DFT results

HSEsol run on CsRbCa2H6 (Fm-3m, #225) finished: compression modulus = 26 GPa
r2SCAN meta-GGA run on Pb7S2Se2Te3 (C2/m, #12), neutral antisite tellurium on the selenium sublattice, 42-atom supercell finished: computed largest gap near E_F = 0.770 eV, computed electronic gap between occupied and empty levels = 0.770 eV